- ordered In0.25Al0.75N (Pm), neutral V_N (site 6 of 8), 32 atoms per supercell: r2SCAN (remark: doubtful: the moment doesn't fit the electron count, so bands are partly filled on this k-mesh) computed maximum bandgap in the neighbourhood of the Fermi energy 2.283 eV, computed occupied-unoccupied gap 0.000 eV
- OsClBr3 (Cc), neutral V_Os, 30 atoms per supercell: HISS computed maximum bandgap in the neighbourhood of the Fermi energy 1.407 eV, computed occupied-unoccupied gap 1.407 eV, total magnetic moment per cell 12 μ_B, maximum site-projected spin moment 1.898 μ_B